(101) surface of α-cristobalite SiO2 with 4.9 Q³ silanols/nm², band of the Si-O stretch of O bonded to Hf and Si (mixed with the Hf-O stretch of O bonded to Hf and Si; one mode per cell) at the reacting site after the step O-Hf(OMe)3* + H2O → O-Hf(OH)(OMe)2* + MeOH (earlier: Hf(OMe)4 monomer binds at O-H and loses OMe as MeOH), cell area 1.6 nm² | DFT (PBEsol) (remark: such values missed their lab check in r2SCAN+rVV10; the product may have lower forms) | harmonic wavenumber 1020 cm-1